Calculations on the band of the O-H stretch of hydrogen-bonded OH bonded to two Hf (3 modes per cell) at the reacting site before the step N-H* + HfCl4 → N-HfCl3* + HCl on aminated monoclinic HfO$_{2}$(001) covered with bridging NH$_{2}$ (3.8 per nm²) and bridging OH (3.8 per nm²) (1.1 nm² cell) with r2SCAN+rVV10 (remark: such values missed their lab check in r2SCAN+rVV10) yield a harmonic freq. (intensity-weighted avg.) of 3070 1/cm and an ω$_{harm}$ (D in place of H) of 2240 1/cm.
Calculations on the band of the symmetric C-H stretch of CH3 bonded to Si (3 modes per cell) at the reacting site before the step O-SiMe3* + SiH2(NEt2)2 → O-SiH2(NEt2)* + SiMe3(NEt2) (earlier: SiMe3(NMe2) binds at O-H and loses NMe2 as HNMe2) on α-cristobalite SiO$_{2}$(101) with a single-silanol density of 4.9 nm⁻² (1.6 nm² cell) with rev-vdW-DF2 (remark: such values missed their lab check in r2SCAN+rVV10) yield a harmonic freq. (intensity-weighted avg.) of 2931 1/cm.